| Crystal | Symmetry | System | Method | Remark | Result |
|---|---|---|---|---|---|
| rhombohedral Y₃LaBa₃O₉ | #146 | - | hybrid DFT (HSE06) | doubtful: the cell and its end members may not have kept one structure | energy of mixing from Ba3Y4O9 and Ba3La4O9 in the R3 structure 3.457 meV/atom |
| cubic Rh₃Pu | #221 | neutral plutonium-on-rhodium antisite (Pu_Rh), 32-atom simulation cell | DFT-PBEsol | - | density of states within about 0.4 eV of the Fermi level 2.167 states/eV per atom; spin polarisation near the Fermi level 67.78 %; net spin moment of the cell 31.41 μB; largest spin moment on one atom 4.260 μB |
| monoclinic Co₂BaO₃ | #10 | - | hybrid DFT (HSE06) | - | volume 14.7 Å³/atom |
| monoclinic SnCuBaSb | #11 | neutral copper interstitial (Cuᵢ), 32-atom simulation cell | DFT-PBEsol | - | density of states within about 0.4 eV of the Fermi level 0.391 states/eV per atom |